DFT results

gaseous GaMe2(NC4H8), NC4H8: pyrrolidino; PBE0-D3(BJ); electric dipole moment 0.15 D; E_HOMO -6.00 eV; calculated ΔE_HOMO-LUMO 5.65 eV; E_ZPE 500.3 kJ mol⁻¹; standard molar entropy at 298 K 447 J/(mol K); harmonic ν̃ of the most intense IR band 2957 cm^-1
dissociation of adsorbed CH2CHC into CHCHC* and H* on Si-terminated C54 TiSi2(111); r2SCAN+rVV10//rev-vdW-DF2 (remark: not checked against measurements); reaction energy relative to isolated adsorbed species, without coadsorbate interactions 0.02 eV
LaPdTl [P-62m], r2SCAN-relaxed structure; PBEsol + Boltzmann transport with a constant mean free path (remark: the same calculation in r2SCAN missed its lab check; so anisotropic that a polycrystal's value can lie far from the mean); apparent carrier conc. n_Hall at 295 K (from magnitude of avg. RH) 1.27 ×10²² cm⁻³; μH/λ at 295 K (mean free path λ in nm) 2.56 cm²/(V s)
a free-standing (100) film of 4 cation layers cut from polar orthorhombic (Pca21) ZrO2, polar axis c, with 2 H2O taken up on each face per 26 Å² cell; r2SCAN+rVV10 (remark: not checked against measurements); cation interlayer distance d_1,2, counted from the surface and averaged over the two sides of the slab 2.664 angstrom; cation interlayer distance d_2,3, counted from the surface and averaged over the two sides of the slab 2.649 angstrom
HfZrO4 [Pc], La incorporated on the Hf sublattice, polar orthorhombic phase, Hf and Zr in alternate (001) planes, charge +1, spin 1, about C1 symmetry, nucleus: O with 1 Hf at 2.01 Å, 1 Zr at 2.15 Å, 1 O at 2.31 Å and 1 La at 2.49 Å, 2.31 Å from the atom with the most spin; HSE (remark: a lower, rearranged state exists; the defect's images may have set the spin's place); isotropic hyperfine parameter a for ¹⁷O -22.0 MHz; anisotropic part b of the ¹⁷O hyperfine interaction (A∥ = a_iso + 2b) -27.8 MHz; nuclear quadrupole coupling constant of ¹⁷O -5.48 MHz; asymmetry parameter η 0.55; net unpaired spin inside the atomic Voronoi polyhedron 0.340 electrons; net s-electron spin within the atom's projector augmented-wave sphere 0.008 electrons
the bcc W(110) / 2 atomic planes of bcc Mo(110) / bcc W(110) junction, listed from the bottom up, strained by up to 0.4%, close-packed rows parallel; PBEsol+SOC + Landauer transport (remark: the same calculation in r2SCAN missed its lab check on sharp joins of pure metals; an idealized interface); areal resistance 0.274 fΩ m²; 1 − T̄ (T̄ = mean electron transmission probability) 17.0 %; area-normalised Landauer conductance, G/A 0.6181 ×10¹⁵ S/m²
Si(001)-supported HfO2/SiO2 containing La dopants, O atom (bonded to 2 Hf at 1.91 to 1.97 Å with an angle of 144°; 2.3 Å into the amorphous HfO2 from the SiO2/HfO2 interface nearest the channel's upper face) in a stack; HSE06 ΔSCF (remark: atoms' shifts narrowly missed their lab check; one small model of the interface; includes this model's interface dipole); O 1s photoelectron peak shift in binding energy, zeroed at the mean line within the amorphous SiO2 film on the channel's upper side -2.80 eV
O-vacancy defect near the interface of an amorphous SiO2 film on amorphous InGaZnO4, z = 0.1 Å into a-SiO2 (z = 0 at interface 2), bonding neighbors: 2 In, 1 Si; TASK (remark: one site in one model; a metastable level in HSE06; the same calculation in HSE06 missed its lab check); +1/0 CTL referenced to the VBM of amorphous InGaZnO4 0.21 eV
gas-phase reaction SnH3(vinyl) → SnH2 + C2H4; transition-state theory on ωB97M(2)//PBE0-D3(BJ) (remark: not checked against measurements); log10[k∞(200 °C)/s⁻¹] -12.9; log10[k∞(300 °C)/s⁻¹] -8.3; log10[k∞(400 °C)/s⁻¹] -5.1
amorphous InGaZnO4 with 6.9 OH per nm², reaction O-SiH3* + H2O → O-SiH2(OH)* + H2 (co-reactant's ligand exchange; following O-H* + SiH3(NiPr2) → O-SiH3* + HNiPr2; the grafted Si is bonded to one O of the surface), 1.16 nm² cell; transition-state theory on ωB97M-V//r2SCAN+rVV10 (remark: r2SCAN+rVV10 missed its lab check on barriers; a higher saddle may lie on the way; one patch of a glass that a learned potential made; the barrier may be largely the molecule's release from another site); log10 of the number of barrier crossings per second per free site from the gas at 1 Torr, 200 °C -6.2; log10 of the number of barrier crossings per second per free site from the gas at 1 Torr, 300 °C -5.1; log10 of the number of barrier crossings per second per free site from the gas at 1 Torr, 400 °C -4.4; log10 of the surface reaction rate constant in s⁻¹, starting from the adsorbed state, at 100 °C -7.9; log10 of the surface reaction rate constant in s⁻¹, starting from the adsorbed state, at 200 °C -3.6; log10 of the surface reaction rate constant in s⁻¹, starting from the adsorbed state, at 300 °C -0.7
gaseous Mo(MeCp)2⁺, cation of: bis(methylcyclopentadienyl)molybdenum; ωB97M-V//ωB97X-D3(BJ); multiplicity of the electronic ground state 4
diamond cubic Si, Al–Cr complex (Al_{Si}–Cr_{i}), charge +1, spin 2, about Cs symmetry, nucleus: Si with 4 Si at 2.33 to 2.41 Å and 1 Cr at 2.55 Å, 2.55 Å from the atom with the most spin; PBEsol on HSE06 geometries; net unpaired spin inside the atomic Voronoi polyhedron 0.084 electrons
pristine Co(0001), bis(ethylcyclopentadienyl)ruthenium adsorbed on a full inhibitor layer of 3-hexyne (bound by hexyne → C6H9* + ½ H2; 3.4 per nm²), less one molecule per cell,, 1.47 nm² supercell; r2SCAN+rVV10; smallest adsorbate–inhibitor H–H separation 2.00 angstrom; height of the precursor Ru atom above the topmost heavy atom of the undisturbed layer 2.3 angstrom; net Bader charge on the adsorbed molecule -0.01 e
O-vacancy defect near the interface of an amorphous HfO2 film on amorphous InGa3Zn2O8, 1.0 Å into the amorphous HfO2 from interface 1, total charge +1, reaction: H in the O vacancy → the vacancy + H on a nearby anion; r²SCAN (remark: one path at one site in one model; not checked against measurements); barrier for the forward reaction 2.50 eV
H3PO4 attack on a Ga(OH)2(H2O)-AsH2 cluster representing GaAs with Ga–As bond rupture in aqueous medium, 1 further explicit water, etchant at 1 mol/L, a path on which the metal first binds the new group; LC-ωPBE-D3(BJ)/SMD//B3LYP-D4 (remark: this method missed its lab check; in ωB97M-V/SMD it lies below a neighboring minimum, so is no barrier from that side; includes the metal's uptake of water; the metal may hold too few waters); Gibbs energy ΔG of the Ga–As bond-breaking transition state TS3 at 25 °C referenced to infinitely separated reactants -21.8 kJ mol⁻¹
dissociative ionization of gaseous Mo(C2H4)(CO)4 by electron impact to give Mo(CO)4 + C2H4⁺ + 2 e⁻; B2GP-PLYP-D3(BJ)//ωB97X-D3(BJ) (remark: not checked against measurements); thermodynamic threshold (T = 0 K) 11.67 eV